Calculations on C17H17NO (P2_1, No. 4) with r²SCAN+rVV10 shifted to the HSE06 gap yield a real part of the refractive index for E ∥ b at 589 nm of 1.82, a refractive index at 589 nm for light polarized at 40° to a of 1.87 and a refractive index (589 nm, 41° from c) of 2.14.